formula  case  functional  remark  result
elementary step NH3* → NH2* + H* on F-covered Ru(0001) with 11.8 preadsorbed F atoms per nm²  surface cell area 1.02 nm²  harmonic transition-state theory on r2SCAN+rVV10//rev-vdW-DF2  the same calculation in rev-vdW-DF2 missed its lab check on clean surfaces' barriers; the barrier may be too high, as the path starts above the reactants' lowest state  log10 of the forward rate constant in s⁻¹ (200 °C) -11.7; log10 of the forward rate constant in s⁻¹ (300 °C) -7.5; log10 of the forward rate constant in s⁻¹ (400 °C) -4.5; log10 of the backward rate constant in s⁻¹ (300 °C, per site at unit coverages) 6.4; log10 of the reaction probability per collision from the gas (300 °C, if the layer doesn't block it) -5.5
the reaction cyclo[CCCH2CHCHCHCHCH]* → cyclo[CCCH2CHCCHCHCH]* + H* on Rh(100)  -  harmonic transition-state theory on r2SCAN+rVV10//rev-vdW-DF2  the same calculation in rev-vdW-DF2 missed its lab check on barriers  log10 of the forward rate constant in s⁻¹ (200 °C) 9.0; log10 of the forward rate constant in s⁻¹ (300 °C) 9.7; log10 of the forward rate constant in s⁻¹ (400 °C) 10.2; log10 of the backward rate constant in s⁻¹ (300 °C, per site at unit coverages) 8.0
bond-breaking step MoOCl3* → MoOCl2* + chlorine adatom on molybdenum (110) with a preadsorbed NH density of 10.7 nm⁻²  surface cell area 1.12 nm²  harmonic transition-state theory on RPBE//rev-vdW-DF2  the layer rearranges into a higher form than its reference, and a lower one may exist; it may split as it lands; may be too fast, as any rise to the separated fragments isn't counted  log10 of the forward rate constant in s⁻¹ (200 °C) 9.5; log10 of the forward rate constant in s⁻¹ (300 °C) 10.0; log10 of the forward rate constant in s⁻¹ (400 °C) 10.4
elementary step CH3CH2I* → CH2CH2I* + H* on F-covered Ir(111) with 11.6 preadsorbed F atoms per nm²  surface cell area 1.03 nm²  harmonic transition-state theory on RPBE//rev-vdW-DF2  -  log10 of the forward rate constant in s⁻¹ (200 °C) -3.7; log10 of the forward rate constant in s⁻¹ (300 °C) -1.1; log10 of the forward rate constant in s⁻¹ (400 °C) 0.8; log10 of the backward rate constant in s⁻¹ (300 °C, per site at unit coverages) 5.5
reaction AlCl3* → AlCl2* + Cl* on Al-terminated θ-CuAl2(001) precovered with 2.2 dmap per nm²  1.83 nm² cell, dmap: 1-dimethylamino-2-propoxide  harmonic transition-state theory on optB88-vdW//rev-vdW-DF2  the same calculation in rev-vdW-DF2 missed its lab check on clean surfaces' barriers; the surface itself rearranges; the layer rearranges into a higher form than its reference, and a lower one may exist; may be too fast, as any rise to the separated fragments isn't counted  log10 of the forward rate constant in s⁻¹ (200 °C) 6.5; log10 of the forward rate constant in s⁻¹ (300 °C) 7.6; log10 of the forward rate constant in s⁻¹ (400 °C) 8.3
surface step H2O* + I* → HI* + OH* on the Mo/Si-terminated (110) surface of tetragonal MoSi2  -  harmonic transition-state theory on rev-vdW-DF2  this method missed its lab check on barriers  log10 of the forward rate constant in s⁻¹ (200 °C, per site at unit coverages) 3.5; log10 of the forward rate constant in s⁻¹ (300 °C, per site at unit coverages) 4.9; log10 of the forward rate constant in s⁻¹ (400 °C, per site at unit coverages) 5.8; log10 of the backward rate constant in s⁻¹ (300 °C, per site at unit coverages) 11.8
CNH2* dissociation to CNH* + H* on the CoSi2(110) surface exposing both Co and Si  -  harmonic transition-state theory on RPBE//rev-vdW-DF2  -  log10 of the forward rate constant in s⁻¹ (200 °C) 2.0; log10 of the forward rate constant in s⁻¹ (300 °C) 3.9; log10 of the forward rate constant in s⁻¹ (400 °C) 5.2; log10 of the backward rate constant in s⁻¹ (300 °C, per site at unit coverages) 2.4
CH2CCHC(CH2)O_ads → CH2C(O)CHCCH_ads + H_ads on aluminum-terminated NiAl(100)  -  harmonic transition-state theory on rev-vdW-DF2  this method missed its lab check on barriers  log10 of the forward rate constant in s⁻¹ (200 °C) 7.4; log10 of the forward rate constant in s⁻¹ (300 °C) 8.4; log10 of the forward rate constant in s⁻¹ (400 °C) 9.1; log10 of the backward rate constant in s⁻¹ (300 °C, per site at unit coverages) 4.5
the reaction Ti(CH3CH(CH3)O)4* → Ti(CH3CH(CH2)O)(CH3CH(CH3)O)3* + H* on Si/Ti-terminated C54-TiSi2(131) (axes a < b < c)  -  harmonic transition-state theory on r2SCAN+rVV10//rev-vdW-DF2  the same calculation in rev-vdW-DF2 missed its lab check on barriers  log10 of the forward rate constant in s⁻¹ (200 °C) -1.4; log10 of the forward rate constant in s⁻¹ (300 °C) 0.9; log10 of the forward rate constant in s⁻¹ (400 °C) 2.6; log10 of the backward rate constant in s⁻¹ (300 °C, per site at unit coverages) 2.7; log10 of the reaction probability per collision from the gas (300 °C) 0.0